Computed values

crystal; symmetry; case; method; remark; result
Sr2TiPbO6; P4mm, #99; -; PBE; -; average volume per atom 14.5 Å^3/atom
RbK2B2Ta3O12; Amm2; -; PBEsol; -; CBM effective mass 0.54 m0
PtPdGe2; P21/m, #11; (010) slab, d_slab = 3.6 Å; PBEsol; -; "mean distance to the closest neighbouring atom 2.503 Å; separation of the film's two opposite outermost atomic planes 2.784 Å; smallest interatomic separation 2.490 Å"
Ge3Si12P; P1, #1; intermediate pair configuration; r2SCAN; -; "a 7.759 Å; unit-cell edge length b 7.743 Å; unit cell dimension c 12.68 Å; minimum P–P separation 3.718 Å"
GeSe2; Pa-3; -; CHGNet 0.3.0 (machine-learned potential); -; average volume per atom 23.3 Å^3/atom
WVC2; Pmm2, #25; Cr_V defect, Cr doping level: 12.5%; PBEsol; -; "a 2.759 Å; unit-cell edge length b 2.846 Å; unit cell dimension c 4.915 Å; ⟨dNN⟩ (dopant site, 6-fold coordination) 2.102 Å; ΔV_atom/V_atom -0.624 %"
CoCu; C2/m, #12; -; MEAM (force field); without LO-TO splitting; highest Γ-point phonon frequency 238 1/cm
ZrMoS4; P-6m2, #187; Zr_Mo^{0} defect, 24-atom supercell; GFN1-xTB (tight binding); doubtful: it relaxed to a cell whose proportions differ from the given one's by over 8%; N(E) within ~0.4 eV of EF 0.417 states/eV per atom